r2SCAN run on CaNiCu in Cm, No. 8 finished: plasma energy = 3.50 eV, rms electron group velocity at E_F = 4.10 ×10⁵ m/s, figure of merit ρ_0λ = 18.3 ×10⁻¹⁶ Ω m², smallest principal plasma frequency = 2.92 eV, Drude plasma energy (maximum over directions) = 3.94 eV, ρλ product along the best axis = 13.5 ×10⁻¹⁶ Ω m²
r2SCAN run on Y2FeCoSi2 in P-4m2 finished: plasma energy = 3.24 eV, rms electron group velocity at E_F = 3.71 ×10⁵ m/s, figure of merit ρ_0λ = 17.7 ×10⁻¹⁶ Ω m², smallest principal plasma frequency = 2.71 eV, Drude plasma energy (maximum over directions) = 3.47 eV, ρλ product along the best axis = 15.2 ×10⁻¹⁶ Ω m²
r2SCAN run on La2AgAl in Pmm2, No. 25 finished: plasma energy = 2.98 eV, rms electron group velocity at E_F = 3.35 ×10⁵ m/s, figure of merit ρ_0λ = 20.1 ×10⁻¹⁶ Ω m², smallest principal plasma frequency = 2.36 eV, Drude plasma energy (maximum over directions) = 3.63 eV, ρλ product along the best axis = 14.9 ×10⁻¹⁶ Ω m²
r2SCAN run on La7Sc in Fm-3m, No. 225 finished: plasma energy = 2.69 eV, rms electron group velocity at E_F = 2.65 ×10⁵ m/s, figure of merit ρ_0λ = 20.3 ×10⁻¹⁶ Ω m²
r2SCAN run on CrFe5Pt6 in Cmmm finished: plasma energy = 4.72 eV, rms electron group velocity at E_F = 4.41 ×10⁵ m/s, figure of merit ρ_0λ = 12.9 ×10⁻¹⁶ Ω m², smallest principal plasma frequency = 4.39 eV, Drude plasma energy (maximum over directions) = 4.97 eV, ρλ product along the best axis = 11.1 ×10⁻¹⁶ Ω m²
r2SCAN run on Y3Mg3Rh2Cu in P-62m, No. 189 finished: plasma energy = 3.34 eV, rms electron group velocity at E_F = 3.81 ×10⁵ m/s, figure of merit ρ_0λ = 19.3 ×10⁻¹⁶ Ω m², smallest principal plasma frequency = 2.80 eV, Drude plasma energy (maximum over directions) = 4.22 eV, ρλ product along the best axis = 11.6 ×10⁻¹⁶ Ω m²
r2SCAN run on VNi12Zn3 in P4/mmm, No. 123 finished: plasma energy = 3.28 eV, rms electron group velocity at E_F = 2.82 ×10⁵ m/s, figure of merit ρ_0λ = 15.6 ×10⁻¹⁶ Ω m², smallest principal plasma frequency = 2.48 eV, Drude plasma energy (maximum over directions) = 3.62 eV, ρλ product along the best axis = 13.1 ×10⁻¹⁶ Ω m²
r2SCAN run on LiMg4PdAu2 in R-3m, No. 166 finished: plasma energy = 5.95 eV, rms electron group velocity at E_F = 8.65 ×10⁵ m/s, figure of merit ρ_0λ = 13.2 ×10⁻¹⁶ Ω m², smallest principal plasma frequency = 4.91 eV, Drude plasma energy (maximum over directions) = 6.41 eV, ρλ product along the best axis = 11.8 ×10⁻¹⁶ Ω m²
r2SCAN run on Zr2TiNiPd3As4 in Pm, No. 6 finished: plasma energy = 1.16 eV, rms electron group velocity at E_F = 2.61 ×10⁵ m/s, figure of merit ρ_0λ = 98.4 ×10⁻¹⁶ Ω m², smallest principal plasma frequency = 1.02 eV, Drude plasma energy (maximum over directions) = 1.28 eV, ρλ product along the best axis = 85.4 ×10⁻¹⁶ Ω m²
r2SCAN run on Li3Cu4Ga2 in P-3m1, No. 164 finished: plasma energy = 7.45 eV, rms electron group velocity at E_F = 9.85 ×10⁵ m/s, figure of merit ρ_0λ = 8.99 ×10⁻¹⁶ Ω m², smallest principal plasma frequency = 6.13 eV, Drude plasma energy (maximum over directions) = 8.03 eV, ρλ product along the best axis = 7.83 ×10⁻¹⁶ Ω m²
r2SCAN run on Y3RhIr2InSn2 in Amm2, No. 38 finished: plasma energy = 3.41 eV, rms electron group velocity at E_F = 3.47 ×10⁵ m/s, figure of merit ρ_0λ = 17.0 ×10⁻¹⁶ Ω m², smallest principal plasma frequency = 2.87 eV, Drude plasma energy (maximum over directions) = 4.21 eV, ρλ product along the best axis = 12.3 ×10⁻¹⁶ Ω m²
r2SCAN run on Ir4PtGa5 in P4/mmm, No. 123 finished: plasma energy = 5.74 eV, rms electron group velocity at E_F = 9.17 ×10⁵ m/s, figure of merit ρ_0λ = 14.4 ×10⁻¹⁶ Ω m², smallest principal plasma frequency = 5.40 eV, Drude plasma energy (maximum over directions) = 6.38 eV, ρλ product along the best axis = 11.5 ×10⁻¹⁶ Ω m²
r2SCAN run on Fe2RuZnN in P4/mmm finished: plasma energy = 3.13 eV, rms electron group velocity at E_F = 2.88 ×10⁵ m/s, figure of merit ρ_0λ = 15.7 ×10⁻¹⁶ Ω m², smallest principal plasma frequency = 2.06 eV, Drude plasma energy (maximum over directions) = 3.55 eV, ρλ product along the best axis = 12.8 ×10⁻¹⁶ Ω m²
r2SCAN run on Cu2SnP in Pmmn, No. 59 finished: plasma energy = 6.27 eV, rms electron group velocity at E_F = 7.62 ×10⁵ m/s, figure of merit ρ_0λ = 10.2 ×10⁻¹⁶ Ω m², smallest principal plasma frequency = 5.73 eV, Drude plasma energy (maximum over directions) = 6.54 eV, ρλ product along the best axis = 9.33 ×10⁻¹⁶ Ω m²
r2SCAN run on Sc2Hf2Zr in R-3m, No. 166 finished: plasma energy = 2.96 eV, rms electron group velocity at E_F = 2.52 ×10⁵ m/s, figure of merit ρ_0λ = 15.2 ×10⁻¹⁶ Ω m², smallest principal plasma frequency = 1.94 eV, Drude plasma energy (maximum over directions) = 3.35 eV, ρλ product along the best axis = 12.1 ×10⁻¹⁶ Ω m²
r2SCAN run on CaRh2Zn4 in P42/mnm, No. 136 finished: plasma energy = 4.89 eV, rms electron group velocity at E_F = 6.33 ×10⁵ m/s, figure of merit ρ_0λ = 14.3 ×10⁻¹⁶ Ω m², smallest principal plasma frequency = 4.28 eV, Drude plasma energy (maximum over directions) = 5.93 eV, ρλ product along the best axis = 10.1 ×10⁻¹⁶ Ω m²
r2SCAN run on Y4GeS3 in R-3m, No. 166 finished: plasma energy = 3.55 eV, rms electron group velocity at E_F = 6.21 ×10⁵ m/s, figure of merit ρ_0λ = 26.1 ×10⁻¹⁶ Ω m², smallest principal plasma frequency = 2.74 eV, Drude plasma energy (maximum over directions) = 3.89 eV, ρλ product along the best axis = 21.5 ×10⁻¹⁶ Ω m²
r2SCAN run on SrScRh6B4 in Pmmm, No. 47 finished: plasma energy = 3.21 eV, rms electron group velocity at E_F = 4.17 ×10⁵ m/s, figure of merit ρ_0λ = 22.2 ×10⁻¹⁶ Ω m², smallest principal plasma frequency = 2.81 eV, Drude plasma energy (maximum over directions) = 3.81 eV, ρλ product along the best axis = 16.0 ×10⁻¹⁶ Ω m²
r2SCAN run on Sr2Rh3As2 in C2/m finished: plasma energy = 3.11 eV, rms electron group velocity at E_F = 4.03 ×10⁵ m/s, figure of merit ρ_0λ = 23.0 ×10⁻¹⁶ Ω m², smallest principal plasma frequency = 0.86 eV, Drude plasma energy (maximum over directions) = 4.06 eV, ρλ product along the best axis = 12.7 ×10⁻¹⁶ Ω m²
r2SCAN run on CuTi4N2S in P-6m2, No. 187 finished: plasma energy = 3.27 eV, rms electron group velocity at E_F = 2.88 ×10⁵ m/s, figure of merit ρ_0λ = 14.6 ×10⁻¹⁶ Ω m², smallest principal plasma frequency = 2.60 eV, Drude plasma energy (maximum over directions) = 3.56 eV, ρλ product along the best axis = 12.6 ×10⁻¹⁶ Ω m²
r2SCAN run on TaV5C4 in C2/m, No. 12 finished: plasma energy = 2.69 eV, rms electron group velocity at E_F = 2.46 ×10⁵ m/s, figure of merit ρ_0λ = 18.8 ×10⁻¹⁶ Ω m², smallest principal plasma frequency = 2.17 eV, Drude plasma energy (maximum over directions) = 2.98 eV, ρλ product along the best axis = 15.9 ×10⁻¹⁶ Ω m²
r2SCAN run on W2Pd3Pt4 in C2/m finished: plasma energy = 3.64 eV, rms electron group velocity at E_F = 4.40 ×10⁵ m/s, figure of merit ρ_0λ = 17.5 ×10⁻¹⁶ Ω m², smallest principal plasma frequency = 2.99 eV, Drude plasma energy (maximum over directions) = 4.01 eV, ρλ product along the best axis = 14.9 ×10⁻¹⁶ Ω m²
r2SCAN run on Zr2VAu in P4/mmm, No. 123 finished: plasma energy = 3.19 eV, rms electron group velocity at E_F = 3.13 ×10⁵ m/s, figure of merit ρ_0λ = 16.1 ×10⁻¹⁶ Ω m², smallest principal plasma frequency = 2.99 eV, Drude plasma energy (maximum over directions) = 3.29 eV, ρλ product along the best axis = 14.9 ×10⁻¹⁶ Ω m²
r2SCAN run on Sc3CoZn in Fmmm, No. 69 finished: plasma energy = 2.21 eV, rms electron group velocity at E_F = 2.46 ×10⁵ m/s, figure of merit ρ_0λ = 27.0 ×10⁻¹⁶ Ω m², smallest principal plasma frequency = 1.63 eV, Drude plasma energy (maximum over directions) = 2.97 eV, ρλ product along the best axis = 16.7 ×10⁻¹⁶ Ω m²